DFT results

A 2D form of Ga6TeSe2S3 was studied in PBEsol (remark: doubtful), where its ionisation energy equals 6.04 eV. Pb3SnZr2O9 (Cmmm) (12 GPa) was studied in revTPSS (remark: doubtful), where its hole effective mass (harmonic mean over directions) equals 0.566 m₀. Within HSE06, Ba2FeNbO6 (Amm2) (collinear AFM, moments changing sign from one (100) plane to the next) is found to have a highest spin moment of any atom of 4.041 μB. TiSiO4 (I41md) (+0.75% biaxial strain in the (100) plane) was studied in GLLB-SC (remark: doubtful), where its CBM effective mass equals 3.11 m₀. Within PBE, CsNaCd8Bi6 (Pmmm) (+1.5% biaxial strain in the (001) plane, other dimensions held) is found to have a mean nearest-neighbour (NN) spacing of 3.162 Å, a shortest bond length from Cs to its first coordination sphere of 4.064 Å and a largest Cs–ligand distance in the first coordination shell of 4.982 Å. Within LDA (VWN), AuZn3 (Pm-3m) (on the lattice of AuCu3) (remark: doubtful) is found to have an electronic density of states near the Fermi level (within about 0.2 eV) of 0.224 states/eV per atom. Within PET-OMAD-S (machine-learned potential), Al2AsSb (R3m) is found to have a formation enthalpy of -0.24 eV/atom. Li2TaNbS6 (R3) was studied in PBE, where its formation enthalpy equals -0.96 eV/atom. Within HSE06, MnF2 (P42/mnm) (on the lattice of NiF2) is found to have a magnetization M of 0.00 μ_B/atom. LiMg6InO8 (P4/mmm) was studied in MACE-MPA-0 (machine-learned potential), where its Voigt–Reuss–Hill shear modulus equals 98.11 GPa, its VRH-averaged elastic modulus E equals 241.1 GPa, its c11 equals 255.6 GPa, its c12 equals 101.0 GPa, its c13 equals 96.11 GPa and its c33 equals 236.1 GPa. RbK2MnO3 (C2/m) was studied in r2SCAN, where its highest spin moment of any atom equals 3.530 μB. As measured, unstrained SiC (4H, P63mc) has a hole mass of 1 m_e (density-of-states). 4H-SiC (under biaxial strain of -0.8% in the (11-20) plane) was studied in GFN1-xTB (tight binding), where its hole effective mass (harmonic mean over directions) equals 1.033 m₀, its E_strain equals 2.079 meV atom⁻¹ and its average in-plane stress (σxx + σyy)/2 (tensile > 0) equals -3.706 GPa. CdZn3STe3 (Pmm2) was studied in PBE, where its formation enthalpy equals -0.49 eV/atom. Ag5Ge2 (R-3m) was studied in PBEsol, where its unit-cell parameter a equals 4.462 Å, its unit-cell parameter c equals 21.70 Å, its density ρ equals 9.116 g/cm3, its mean nearest-neighbour (NN) spacing equals 2.659 Å, its shortest bond length from Ag to its first coordination sphere equals 2.619 Å and its largest Ag–ligand distance in the first coordination shell equals 3.435 Å. When BP (F-43m) is measured, the Poisson's ratio is 0.19. Within rev-vdW-DF2, BP (P63/mmc) (remark: doubtful) is found to have a c44 of 7.67 GPa and a νH of 0.226. Within r2SCAN, wurtzite MgTe (P63mc) is found to have a softest optical mode frequency at q = 0 (negative if unstable) of 41.65 cm⁻¹ and a relative permittivity εr (electronic contribution, averaged over directions) of 4.947.